Calculations on F_i in rutile GeO2 (under the most favourable growth conditions for the dopant, Δμ_F = -2.36 eV relative to the elemental phase) with r2SCAN with HSE06 band edges (remark: a lower state may be missing; not checked against measurements) yield a defect formation energy of the +1 charge state for EF at the valence band edge of 3.17 eV, a defect formation energy of the 0 charge state for EF at the valence band edge of 5.69 eV, a defect formation energy of the -1 charge state for EF at the valence band edge of 7.73 eV and a ΔHf (EF = E_VBM + Eg/2) of 5.05 eV.
Calculations on Ta_i in ferroelectric LiNbO3 (using elemental reference phases for the atomic chemical potentials) with DFT-HSE06 (remark: a lower state may be missing; a hybrid suits this metal reservoir poorly; not checked against measurements) yield a defect formation energy of the +3 charge state for EF at the valence band edge of -10.89 eV.
With r2SCAN+rVV10 with HSE06 band edges, we obtain for Sb_Se in cadmoselite (CdSe) (growth conditions chosen to minimise the dopant's formation energy, chemical potentials of 0 eV (Sb) and -1.29 eV (Se) referenced to the elements) (remark: not checked against measurements) a defect formation energy of the +3 charge state for EF at the valence band edge of 0.71 eV, a defect formation energy of the +2 charge state for EF at the valence band edge of 0.93 eV, a defect formation energy of the +1 charge state for EF at the valence band edge of 0.93 eV and a defect formation energy of the -1 charge state for EF at the valence band edge of 2.17 eV.
With r2SCAN+rVV10 with HSE06 band edges + a polaron self-interaction correction, we obtain for Sc_B in hexagonal BN (growth conditions chosen to minimise the dopant's formation energy, chemical potentials of -2.06 eV (Sc) and -0.35 eV (B) referenced to the elements) (remark: not converged with the cell's size; not checked against measurements) a defect formation energy of the +1 charge state for EF at the valence band edge of 3.27 eV.
With DFT-HSE06, we obtain for As on O's site in HfSiO4 in I41/amd (with the pure elements as reservoirs) (remark: an unsure finite-size correction; not checked against measurements) a defect formation energy of the +5 charge state for EF at the valence band edge of -4.42 eV.
With r2SCAN with HSE06 band edges, we obtain for Cu_C in zinc-blende SiC (growth conditions chosen to minimise the dopant's formation energy, chemical potentials of -0.1 eV (Cu) and -0.59 eV (C) referenced to the elements) (remark: not checked against measurements) a defect formation energy of the +2 charge state for EF at the valence band edge of 2.78 eV, a defect formation energy of the -1 charge state for EF at the valence band edge of 8.64 eV and a ΔHf (EF = E_VBM + Eg/2) of 5.01 eV.
With r2SCAN+rVV10 with HSE06 band edges, we obtain for As on In's site in zinc-blende InSb in F-43m (in the growth that favours it most, with chemical potentials relative to the elements of -0.32 eV for As and -0.41 eV for In) (remark: an unsure finite-size correction; a lower state may be missing; not checked against measurements) a defect formation energy of the +2 charge state for EF at the valence band edge of 1.25 eV, a defect formation energy of the +1 charge state for EF at the valence band edge of 1.26 eV and a ΔHf (EF = E_VBM + Eg/2) of 1.44 eV.
Calculations on Al_i in ordered Hf0.5Zr0.5O2 in P-1 (ordered alloy, at the chemical-potential limit that minimizes the defect formation energy, μ_Al = -0.49 eV referenced to the element) with r2SCAN with HSE06 band edges (remark: a lower state may be missing; not checked against measurements) yield a defect formation energy of the +3 charge state for EF at the valence band edge of -8.73 eV, a defect formation energy of the +2 charge state for EF at the valence band edge of -4.33 eV, a defect formation energy of the +1 charge state for EF at the valence band edge of -0.01 eV and a ΔHf (EF = E_VBM + Eg/2) of -0.66 eV.